{"formula": "intermetallic TiRh2Cu", "sg": "P4/mmm", "xc": "r²SCAN", "average formation energy E_f for a vacancy set [eV]": 1.78}
{"formula": "Cs6OCl4(01-12) surface", "sg": "R-3c", "xc": "r2SCAN+rVV10", "surface energy γ [J/m²]": 0.28}